When gaseous TaHF2 (name: difluorohydridotantalum) is calculated with binary-encounter-Bethe (BEB) theory on G0W0 levels//ωB97X-D3(BJ) (remark: not checked against measurements; a ground state's spin is unsure), the total electron-impact ionization cross section at 70 eV is 7.72 Å², the total electron-impact ionization cross section at 100 eV is 7.75 Å², the total electron-impact ionization cross section at 200 eV is 6.54 Å², the total electron-impact ionization cross section at 500 eV is 4.08 Å² and the total electron-impact ionization cross section at 1000 eV is 2.54 Å². When hydrogen interstitial defect in amorphous In-Ga-Zn oxide of metal composition In:Ga:Zn = 10:1:1 (independent structural model 6 with 177 atoms) is calculated with HSE06 + transition-state theory with r2SCAN prefactors (remark: a learned potential made the glass; the activation energy is too high, to judge by measurements), the log10 D_0 (cm²/s), q = +1, 100–400 °C is -1.6.